Pt₂TeSe₃ [P3m1] by DFT-HSE06 => theoretical least direct gap 1.00 eV
NaSe [P6₃/mmc] by DFT-HSE06 => theoretical least direct gap 1.42 eV